Calculations on the reaction O-GeH3* + O3 → O-GeH2(OOOH)* (oxidant's insertion; following O-H* + Ge2H6 → O-GeH3* + GeH4; the grafted Ge is bonded to one O of the surface; GeH3 = germyl) on α-cristobalite SiO₂(101) with 4.9 single Si-OH groups per nm² (surface supercell of 1.63 nm²) with transition-state theory on HSE06-D3(BJ)//r²SCAN+rVV10 (remark: not checked against measurements; one determinant describes ozone poorly) yield a log10(rate/s⁻¹) per free site from the gas at 1 Torr, 100 °C of 0.1, a log10(rate/s⁻¹) per free site from the gas at 1 Torr, 200 °C of 0.4, a log10(rate/s⁻¹) per free site from the gas at 1 Torr, 300 °C of 0.6, a log10(rate/s⁻¹) per free site from the gas at 1 Torr, 400 °C of 0.8, a log10 of the rate constant in s⁻¹ from the adsorbed state at 100 °C of 7.5 and a log10 of the rate constant in s⁻¹ from the adsorbed state at 200 °C of 8.3. Calculations on the reaction O-H* + InMe3 → O-InMe2* + CH4 (first ligand exchange) on Ge(100)-(2×1) with one OH and one H per dimer, all OH on the same side of the dimer row (surface supercell of 1.28 nm²) with transition-state theory on ωB97M-V//r²SCAN+rVV10 (remark: r2SCAN+rVV10 missed its lab check on barriers) yield a log10(rate/s⁻¹) per free site from the gas at 1 Torr, 200 °C of 0.7, a log10(rate/s⁻¹) per free site from the gas at 1 Torr, 300 °C of 0.6, a log10(rate/s⁻¹) per free site from the gas at 1 Torr, 400 °C of 0.5, a log10 of the rate constant in s⁻¹ from the adsorbed state at 100 °C of 0.6, a log10 of the rate constant in s⁻¹ from the adsorbed state at 200 °C of 3.3 and a log10 of the rate constant in s⁻¹ from the adsorbed state at 300 °C of 5.0. With transition-state theory on r²SCAN+rVV10, we obtain for the etch step (*N)SiF3 + H(g) → *N• + SiHF3(g) (H• breaking the last Si-N back bond, from the Si side; once the site has reacted with 2 HF) on β-Si3N4(0001) with 6.0 F and 6.0 NH per nm² (1.50 nm² cell) (remark: this method missed its lab check on barriers; a lower path may exist; semilocal DFT tends to lower or remove radicals' barriers) a log10(r/s⁻¹) for barrier crossing per vacant site from the gas at 1 Torr and 25 °C of -8.8, a log10(r/s⁻¹) for barrier crossing per vacant site from the gas at 1 Torr and 250 °C of -3.0 and a log10(r/s⁻¹) for barrier crossing per vacant site from the gas at 1 Torr and 600 °C of 0.0.